{"compound": "SnHf2SiO8", "space_group": "Cmm2, #35", "method": "HSE06", "ΔHf [eV/atom]": -2.89}
{"compound": "Li4Cs2AsSb", "space_group": "Pmm2, #25", "method": "MACE-MPA-0 (machine-learned potential)", "frequency of the lowest Γ-point optical mode (negative values denote imaginary frequencies) [cm-1]": 30.14}
{"compound": "wolframite-type zinc tungstate", "system": "+2% [010] uniaxial strain, lateral dimensions fixed", "method": "DD-RSH-CAM", "calculated smallest direct gap [eV]": 5.759}
{"compound": "strontium orthotitanate", "space_group": "Pbam, #55", "system": "in the unit cell of Sr2HfO4", "method": "GW (G0W0@PBEsol)", "calculated smallest direct gap [eV]": 4.448}
{"compound": "MoZrTe4", "space_group": "Pmmn, #59", "method": "PET-MAD-S 1.6 (machine-learned potential)", "remark": "doubtful: it includes the strain energy of another functional's geometry", "ΔHf [eV/atom]": -0.59}
{"compound": "silver indium selenide", "space_group": "R-3m, #166", "system": "uniaxial strain ε = +1.5% along [1-100]", "lab value": "unstrained AgInSe2 (chalcopyrite, I-42d): band gap = 1.24 eV (direct)", "method": "HSEsol", "calculated smallest direct gap [eV]": 0.679, "E_strained − E_unstrained [meV/atom]": -1.438, "σ (uniaxial, tension positive) [GPa]": 0.372}
{"compound": "LaPO3", "space_group": "R3m, #160", "system": "in the unit cell of LaAsO3", "method": "r2SCAN", "calculated smallest direct gap [eV]": 3.544}
{"compound": "SnSi3", "space_group": "P-6m2, #187", "system": "in the unit cell of GeSi3", "method": "PBEsol", "DOS within ~0.2 eV of EF [states/eV per atom]": 0.135}